With HSE06, we obtain for NaAuPbTe2 (P-1) a calculated width of the largest electronic gap close to EF of 1.526 eV and a calculated gap between the highest occupied and lowest unoccupied levels of 1.526 eV.
With r²SCAN0, we obtain for a neutral Cd-on-Sn antisite defect (CdSn) (site 3 of 3) in Cd2Sn3ZnO6 (Cm) (calculated in a cell of 24 atoms) (remark: doubtful) a calculated width of the largest electronic gap close to EF of 1.255 eV.
With HSE06, we obtain for Ga6P5Sb (Cm) a calculated width of the largest electronic gap close to EF of 1.143 eV and a calculated gap between the highest occupied and lowest unoccupied levels of 1.143 eV.
Calculations on YWB4 (Pbam) with r2SCAN yield a calculated width of the largest electronic gap close to EF of 0.289 eV and a calculated gap between the highest occupied and lowest unoccupied levels of 0.289 eV.
Calculations on Pb3TiSn2O9 (P3m1) with HSE06 yield a calculated width of the largest electronic gap close to EF of 3.880 eV and a calculated gap between the highest occupied and lowest unoccupied levels of 3.880 eV.
With HSE06, we obtain for As substituting for S (AsS) (site 5 of 8) in MgCd4Zn3S8 (P3m1) (site fraction 1/24) (remark: doubtful: differences from other cells or methods may come from unequal k-meshes, smearings or other settings) a calculated width of the largest electronic gap close to EF of 1.525 eV.
Experimentally, undoped YNbO4 (C2/c) has an optical gap of 4.4 eV (luminescence excitation spectrum). With r²SCAN+rVV10, we obtain for vanadium substituting for Nb in M-YNbO4 (site fraction 1/4) a calculated width of the largest electronic gap close to EF of 3.450 eV and a calculated gap between the highest occupied and lowest unoccupied levels of 3.450 eV.
With PBE0, we obtain for N substituting for O (site 8 of 8) in Ta3NbO10 (Cm) (10% N) a calculated width of the largest electronic gap close to EF of 3.385 eV, a calculated gap between the highest occupied and lowest unoccupied levels of 3.385 eV, a total magnetization of the cell of 1 Bohr magnetons and a maximum site-projected spin moment of 0.607 Bohr magnetons.